AuAgPd3 (C2/m), 197Au nuclear gamma resonance (NGR) spectrum by r2SCAN meta-GGA -> quadrupole splitting (QS) at the Au site -0.30 mm/s, Vzz(Au) -2.76 ×10²¹ V/m², electric field gradient asymmetry η at the gold nucleus 0.50